DFT results

Formula  Method  Result
NV⁻ center in diamond (0.57% ¹³C) with Ge at both the cap and back sites under (+2, +2, −2)% strain  r²SCAN hyperfine tensors in a cluster-correlation expansion  T$_2$* 3.17 µs; Hahn-echo decay time 1.70 ms
OV⁰ in 3C-SiC with side Ge at (−1, −1, 0)% strain, 6.4% ¹³C and 0.5% ²⁹Si  r²SCAN hyperfine tensors in a cluster-correlation expansion (single nuclei)  T$_2$* 0.477 µs
singly negative NV centre in zinc-blende SiC with a lattice strain of (+2, +2, +2)% and a nuclear spin bath of 2.7% ¹³C and 7% ²⁹Si  r²SCAN hyperfine tensors in a cluster-correlation expansion  T$_2$* 0.293 µs; Hahn-echo decay time 1.02 ms